formula  space group  system  functional  result
Si (silicon)  Fd-3m  antimony replacing silicon at the intrinsic stacking fault on the (111) plane, q = +1  r2SCAN (VASP)  Bader charge of Sb (on the site nearest the fault plane) -0.4 e; shortest Sb-Si distance (on the site nearest the fault plane) 2.563 Å; displacement of Sb off its site (on the site nearest the fault plane) 0.01 Å; Bader charge of Sb (far from the fault) -0.4 e; shortest Sb-Si distance (far from the fault) 2.558 Å; displacement of Sb off its site (far from the fault) 0.00 Å
GaSb (gallium antimonide)  F-43m  Sb substituting for Ga at the (110) antiphase boundary, q = 0  r2SCAN (VASP)  Bader charge of Sb (on the site nearest the fault plane) 0.0 e; shortest Sb-Ga distance (on the site nearest the fault plane) 2.694 Å; displacement of Sb off its site (on the site nearest the fault plane) 0.38 Å; Bader charge of Sb (far from the fault) 0.2 e; shortest Sb-Sb distance (far from the fault) 2.931 Å; displacement of Sb off its site (far from the fault) 0.06 Å
InP  F-43m  Sb on P's site at the intrinsic stacking fault on (111), charge 0  r2SCAN (VASP)  Bader charge of Sb (on the site nearest the fault plane) -0.5 e; shortest Sb-In distance (on the site nearest the fault plane) 2.761 Å; displacement of Sb off its site (on the site nearest the fault plane) 0.01 Å; Bader charge of Sb (far from the fault) -0.5 e; shortest Sb-In distance (far from the fault) 2.759 Å; displacement of Sb off its site (far from the fault) 0.00 Å
one Sb atom on free-standing pristine monolayer 1H-MoS2  -  where it lands  r2SCAN+rVV10  Bader charge of Sb 0.29 e; Hirshfeld moment of Sb 0.86 μB; net spin moment 1 μB; shortest Sb-S distance 2.39 Å